a-InGaZnO (In:Ga:Zn = 5:1:3), 96 O atoms, quenched, defect-free, sample ID 6 by r²SCAN (remark: not checked against measurements; a learned potential made the glass) => O 1s XPS binding energy shift from the all-O average (initial-state approximation, mean of the 20 sites bonded to 3 In and 1 Zn) 0.11 eV, average initial-state O 1s binding energy shift of the 8 atoms coordinated by 4 In, relative to the average over all O atoms 0.11 eV, O 1s XPS binding energy shift from the all-O average (initial-state approximation, mean of the 3 sites bonded to 4 In and 1 Zn) 0.05 eV, O 1s XPS binding energy shift from the all-O average (initial-state approximation, mean of the 3 sites bonded to 1 In and 2 Ga) -0.07 eV, average O 1s binding energy of the 4 atoms bound to 1 In, 1 Ga and 1 Zn relative to that of all O atoms (initial-state approximation) -0.13 eV, average O 1s binding energy of the 5 atoms bound to 1 In, 1 Ga and 2 Zn relative to that of all O atoms (initial-state approximation) 0.12 eV
amorphous In-Ga-Zn oxide (In:Ga:Zn = 4:1:1), 12 non-hydroxyl O atoms (those within 4 Å of the defect) at interstitial H (charge -1; as a hydroxyl; nearest metals In at 2.6 Å, In at 2.7 Å, In at 2.8 Å, Zn at 3.2 Å and In at 3.2 Å) by r²SCAN (remark: not checked against measurements; a learned potential made the glass; it may ionize in a larger cell; metals trap two of the electrons, and in HSE06 such forms are almost never as stable as charge +1; without the cell's charged background, about 0.2 eV higher per unit of positive charge) => mean initial-state chemical shift in O 1s binding energy with respect to the same sites in the defect-free host -0.07 eV
a-InGaZnO (In:Ga:Zn = 1:3:2), 20 O atoms (those within 4 Å of the defect) at an O vacancy with one H 2.5 Å away (charge -1; as H on metal; the missing O was bonded to 2 In, 1 Ga and 1 Zn; the metals nearest to the vacant site are In at 1.8 Å, In at 1.9 Å, Ga at 2.3 Å, Zn at 2.5 Å and Zn at 3.7 Å) by r²SCAN (remark: not checked against measurements; a learned potential made the glass; metals trap two of the electrons, and in HSE06 such forms are almost never as stable as charge +1; without the cell's charged background, about 0.2 eV higher per unit of positive charge) => mean initial-state chemical shift in O 1s binding energy with respect to the same sites in the defect-free host -0.07 eV
a-InGaZnO (In:Ga:Zn = 1:4:1), 13 O atoms (those within 4 Å of the defect) at an O vacancy (charge 0; the missing O was bonded to 1 In, 1 Ga and 1 Zn; nearest metals In at 2.3 Å, Zn at 2.3 Å, Ga at 2.6 Å, Ga at 2.6 Å and Zn at 3.2 Å) by r²SCAN (remark: not checked against measurements; a learned potential made the glass; it may ionize in a larger cell; includes a lasting rearrangement of the glass) => mean initial-state chemical shift in O 1s binding energy with respect to the same sites in the defect-free host -0.15 eV
amorphous Ga-Zn oxide (Ga:Zn = 1:1), 12 non-hydroxyl O atoms (those within 4 Å of the defect) at interstitial H (charge -1; as a hydroxyl; nearest metals Zn at 2.5 Å, Ga at 2.6 Å, Ga at 2.6 Å, Zn at 2.7 Å and Zn at 2.9 Å) by r²SCAN (remark: not checked against measurements; a learned potential made the glass; metals trap two of the electrons; without the cell's charged background, about 0.2 eV higher per unit of positive charge) => mean initial-state chemical shift in O 1s binding energy with respect to the same sites in the defect-free host -0.18 eV
a-InGaO (In:Ga = 1:1), 12 non-hydroxyl O atoms (those within 4 Å of the defect) at interstitial H (charge -1; as a hydroxyl; nearest metals Ga at 2.4 Å, In at 2.5 Å, In at 2.6 Å, Ga at 2.6 Å and Ga at 2.8 Å) by r²SCAN (remark: not checked against measurements; a learned potential made the glass; it may ionize in a larger cell; metals trap two of the electrons, and in HSE06 such forms are almost never as stable as charge +1; includes a lasting rearrangement of the glass; without the cell's charged background, about 0.2 eV higher per unit of positive charge) => mean initial-state chemical shift in O 1s binding energy with respect to the same sites in the defect-free host -0.08 eV
a-InGaZnO (In:Ga:Zn = 3:2:1), 11 O atoms (those within 4 Å of the defect) at an O vacancy holding one H (charge -1; as H on metal; the missing O was bonded to 2 In and 2 Ga; nearest metals Ga at 1.7 Å, Ga at 1.9 Å, In at 2.9 Å, In at 3.4 Å and In at 3.4 Å) by r²SCAN (remark: not checked against measurements; a learned potential made the glass; it may ionize in a larger cell; metals trap two of the electrons, and in HSE06 such forms are almost never as stable as charge +1; includes a lasting rearrangement of the glass; without the cell's charged background, about 0.2 eV higher per unit of positive charge) => mean initial-state chemical shift in O 1s binding energy with respect to the same sites in the defect-free host 0.29 eV
a-InGaZnO (In:Ga:Zn = 5:1:6), 15 O atoms (those within 4 Å of the defect) at an O vacancy holding one H (charge +1; as H on metal; the missing O was bonded to 3 In; nearest metals In at 2.1 Å, In at 2.3 Å, In at 2.5 Å, Zn at 3.4 Å and In at 3.5 Å) by r²SCAN (remark: not checked against measurements; a learned potential made the glass; without the cell's charged background, about 0.2 eV higher per unit of positive charge) => mean initial-state chemical shift in O 1s binding energy with respect to the same sites in the defect-free host 0.13 eV
a-InGaO (In:Ga = 3:1), 13 non-hydroxyl O atoms (those within 4 Å of the defect) at interstitial H (charge +1; as a hydroxyl; nearest metals In at 2.6 Å, Ga at 2.6 Å, Ga at 2.7 Å, In at 2.9 Å and In at 2.9 Å) by r²SCAN (remark: not checked against measurements; a learned potential made the glass; without the cell's charged background, about 0.2 eV higher per unit of positive charge) => mean initial-state chemical shift in O 1s binding energy with respect to the same sites in the defect-free host 0.17 eV
a-InGaZnO (In:Ga:Zn = 2:1:1), 13 O atoms (those within 4 Å of the defect) at an O vacancy (charge 0; the missing O was bonded to 2 In, 1 Ga and 1 Zn; nearest metals Ga at 2.2 Å, Zn at 2.2 Å, In at 2.3 Å, In at 2.6 Å and In at 3.0 Å) by r²SCAN (remark: not checked against measurements; a learned potential made the glass; includes a lasting rearrangement of the glass) => mean initial-state chemical shift in O 1s binding energy with respect to the same sites in the defect-free host 0.19 eV
amorphous In-Zn oxide (In:Zn = 5:1), 12 O atoms (those within 4 Å of the defect) at interstitial H (charge -1; as H on metal; nearest metals In at 1.8 Å, In at 2.3 Å, In at 2.4 Å, In at 3.6 Å and In at 3.7 Å) by r²SCAN (remark: not checked against measurements; a learned potential made the glass; usually not the lowest form at this charge; includes a lasting rearrangement of the glass; without the cell's charged background, about 0.2 eV higher per unit of positive charge) => mean initial-state chemical shift in O 1s binding energy with respect to the same sites in the defect-free host 0.19 eV
amorphous In-Zn oxide (In:Zn = 1:2), 11 O atoms (those within 4 Å of the defect) at interstitial H (charge -1; as H on metal; nearest metals In at 1.9 Å, In at 2.0 Å, Zn at 2.8 Å, In at 2.9 Å and Zn at 3.1 Å) by r²SCAN (remark: not checked against measurements; a learned potential made the glass; usually not the lowest form at this charge; without the cell's charged background, about 0.2 eV higher per unit of positive charge) => mean initial-state chemical shift in O 1s binding energy with respect to the same sites in the defect-free host -0.16 eV
a-InGaO (In:Ga = 2:1), 13 O atoms (those within 4 Å of the defect) at an O vacancy holding one H (charge +1; as H on metal; the missing O was bonded to 1 In and 2 Ga; nearest metals Ga at 1.9 Å, Ga at 2.5 Å, In at 2.6 Å, In at 2.9 Å and Ga at 3.6 Å) by r²SCAN (remark: not checked against measurements; a learned potential made the glass; without the cell's charged background, about 0.2 eV higher per unit of positive charge) => mean initial-state chemical shift in O 1s binding energy with respect to the same sites in the defect-free host 0.04 eV
HfO₂/SiO₂ bilayer on (001)-oriented Si₀.₅Ge₀.₅ epitaxially strained to the Si lattice, model's 42 O atoms bonded to three Hf in the amorphous HfO2 in a stack by PBEsol on HSE06 geometries (remark: atoms' shifts narrowly missed their lab check; one small model of the interface; the alloy is an ordered stand-in; includes this model's interface dipole) => initial-state ⟨ΔBE⟩ of O 1s vs. the interior average of the amorphous SiO₂ on top of the channel -0.10 eV, lowest O 1s binding energy shift in the initial-state approximation with respect to the average line position within the amorphous SiO₂ on top of the channel -0.53 eV, highest initial-state ΔEB(O 1s) relative to the mean EB inside the amorphous SiO₂ layer on the upper side of the channel 0.44 eV
low-density non-crystalline InGaZnO₄ (mass density 5.24 g/cm³), 22 O atoms (those within 4 Å of the defect) at an O vacancy with one H 4.2 Å away (charge -1; as H on metal; the missing O was bonded to 2 In and 1 Zn; the metals nearest to the vacant site are In at 1.6 Å, In at 1.8 Å, Zn at 2.2 Å, Zn at 2.6 Å and In at 3.4 Å) by r²SCAN (remark: not checked against measurements; a learned potential made the glass; metals trap two of the electrons, and in HSE06 such forms are almost never as stable as charge +1; without the cell's charged background, about 0.2 eV higher per unit of positive charge) => mean initial-state chemical shift in O 1s binding energy with respect to the same sites in the defect-free host 0.03 eV
a-InGaO (In:Ga = 1:2), 22 non-hydroxyl O atoms (those within 4 Å of the defect) at an O vacancy holding two H (charge +2; as one H on metal and a hydroxyl; the missing O was bonded to 3 Ga; nearest metals Ga at 1.8 Å, Ga at 2.3 Å, Ga at 2.7 Å, Ga at 3.0 Å and Ga at 3.0 Å) by r²SCAN (remark: not checked against measurements; a learned potential made the glass; without the cell's charged background, about 0.2 eV higher per unit of positive charge) => mean initial-state chemical shift in O 1s binding energy with respect to the same sites in the defect-free host 0.10 eV
a-InGaZnO (In:Ga:Zn = 10:1:1), 10 O atoms (those within 4 Å of the defect) at an O vacancy holding one H (charge +1; as H on metal; the missing O was bonded to 4 In; nearest metals In at 2.1 Å, In at 2.1 Å, In at 2.5 Å, In at 2.9 Å and Zn at 3.7 Å) by r²SCAN (remark: not checked against measurements; a learned potential made the glass; without the cell's charged background, about 0.2 eV higher per unit of positive charge) => mean initial-state chemical shift in O 1s binding energy with respect to the same sites in the defect-free host 0.15 eV
a-InGaZnO (In:Ga:Zn = 2:1:3), 12 O atoms (those within 4 Å of the defect) at an O vacancy (charge +2; the missing O was bonded to 1 In, 1 Ga and 2 Zn; nearest metals Zn at 2.1 Å, Zn at 2.3 Å, In at 2.4 Å, Ga at 2.4 Å and Zn at 3.3 Å) by r²SCAN (remark: not checked against measurements; a learned potential made the glass; without the cell's charged background, about 0.2 eV higher per unit of positive charge) => mean initial-state chemical shift in O 1s binding energy with respect to the same sites in the defect-free host 0.43 eV
a-InGaZnO (In:Ga:Zn = 3:1:1), 98 O atoms, quenched, defect-free, sample ID 6 by r²SCAN (remark: not checked against measurements; a learned potential made the glass) => O 1s XPS binding energy shift from the all-O average (initial-state approximation, mean of the 14 sites bonded to 2 In and 1 Ga) 0.01 eV, average O 1s binding energy of the 7 atoms bound to 2 In, 1 Ga and 1 Zn relative to that of all O atoms (initial-state approximation) 0.24 eV, O 1s XPS binding energy shift from the all-O average (initial-state approximation, mean of the 3 sites bonded to 2 In and 1 Zn) -0.49 eV, O 1s XPS binding energy shift from the all-O average (initial-state approximation, mean of the 6 sites bonded to 2 In and 2 Zn) -0.12 eV, average initial-state O 1s binding energy shift of the 9 atoms coordinated by 3 In, relative to the average over all O atoms -0.25 eV, O 1s XPS binding energy shift from the all-O average (initial-state approximation, mean of the 10 sites bonded to 3 In and 1 Ga) 0.24 eV
a-GaZnO (Ga:Zn = 5:1), 21 non-hydroxyl O atoms (those within 4 Å of the defect) at an O vacancy holding two H (charge +2; as one H on metal and a hydroxyl; the missing O was bonded to 3 Ga; nearest metals Ga at 1.6 Å, Ga at 2.6 Å, Ga at 3.0 Å, Ga at 3.3 Å and Ga at 3.3 Å) by r²SCAN (remark: not checked against measurements; a learned potential made the glass; without the cell's charged background, about 0.2 eV higher per unit of positive charge) => mean initial-state chemical shift in O 1s binding energy with respect to the same sites in the defect-free host 0.25 eV
amorphous In-Ga-Zn oxide (In:Ga:Zn = 1:3:6), 11 non-hydroxyl O atoms (those within 4 Å of the defect) at interstitial H (charge -1; as a hydroxyl; nearest metals Zn at 2.3 Å, Zn at 2.5 Å, Ga at 2.6 Å, Ga at 2.6 Å and Zn at 2.7 Å) by r²SCAN (remark: not checked against measurements; a learned potential made the glass; it may ionize in a larger cell; metals trap two of the electrons, and in HSE06 such forms are almost never as stable as charge +1; without the cell's charged background, about 0.2 eV higher per unit of positive charge) => mean initial-state chemical shift in O 1s binding energy with respect to the same sites in the defect-free host -0.11 eV
a-GaZnO (Ga:Zn = 1:2), 11 O atoms (those within 4 Å of the defect) at interstitial H (charge -1; as H on metal; nearest metals Zn at 1.7 Å, Ga at 1.7 Å, Ga at 2.7 Å, Zn at 2.8 Å and Zn at 3.1 Å) by r²SCAN (remark: not checked against measurements; a learned potential made the glass; usually not the lowest form at this charge; without the cell's charged background, about 0.2 eV higher per unit of positive charge) => mean initial-state chemical shift in O 1s binding energy with respect to the same sites in the defect-free host -0.08 eV
a-InZnO (In:Zn = 1:5), 10 O atoms (those within 4 Å of the defect) at an O vacancy holding one H (charge +1; as H on metal; the missing O was bonded to 4 Zn; nearest metals Zn at 1.9 Å, Zn at 2.0 Å, Zn at 2.0 Å, Zn at 2.6 Å and In at 3.0 Å) by r²SCAN (remark: not checked against measurements; a learned potential made the glass; without the cell's charged background, about 0.2 eV higher per unit of positive charge) => mean initial-state chemical shift in O 1s binding energy with respect to the same sites in the defect-free host 0.18 eV
a-InGaZnO (In:Ga:Zn = 2:1:2), 9 non-hydroxyl O atoms (those within 4 Å of the defect) at interstitial H (charge -1; as a hydroxyl; nearest metals Zn at 2.5 Å, In at 2.8 Å, In at 3.0 Å, In at 3.1 Å and Zn at 3.2 Å) by r²SCAN (remark: not checked against measurements; a learned potential made the glass; metals trap two of the electrons, and in HSE06 such forms are almost never as stable as charge +1; without the cell's charged background, about 0.2 eV higher per unit of positive charge) => mean initial-state chemical shift in O 1s binding energy with respect to the same sites in the defect-free host -0.04 eV